Q: What does HSE06 give for Sr2NiH4 [#139]?
A: The volume per atom is 14.4 Å³ per atom.

Q: What does PBEsol give for SrVCoP2 [#119]?
A: The calculated band gap is 0.00 eV.

Q: What does r²SCAN give for Cu substituting for Ir in SrLaIr2Ga2 [P-3m1] (1 in 8)?
A: The cell parameter a is 4.294 Å, the lattice constant c is 8.639 Å, the mean dopant-site bond length (CN = 3) is 2.488 Å and the relative change in volume per atom is -0.006 %.

Task: estimate the LDA result for Pd2Ge [#139].
Answer: calculated band gap 0.00 eV

Q: What does vdW-DF-C09 give for Pt_Co (site 5 of 5) in Fe2Co5Ni3 [#156] (20% Pt-doped)?
A: The density of states N(E) averaged over approximately E_F ± 0.4 eV is 1.431 states/eV per atom, the DOS spin polarization near E_F is -37.81 %, the net spin magnetization integrated over the cell is 13.36 μ_B and the largest single-site spin moment (m_max) is 2.438 μ_B.

Task: estimate the CHGNet 0.3.0 (machine-learned potential) result for MnHfF6 [R-3].
Answer: Hill-averaged shear modulus G_H 12.19 GPa, VRH Young's modulus 30.44 GPa, elastic modulus C11 33.14 GPa, elastic modulus C12 4.56 GPa, elastic modulus C13 18.50 GPa and elastic modulus C33 44.60 GPa

Q: What does HSE06 give for the (110) surface of Rb2TaF2Br4 [C2/m] (5.9 Å film)?
A: The density of states N(E) averaged over approximately E_F ± 0.2 eV is 0.540 states/eV per atom.

Task: estimate the PBEsol result for the Hf2ZrNbN3 (11-20) surface [#160] (d_slab = 7.9 Å).
Answer: work function φ 3.42 eV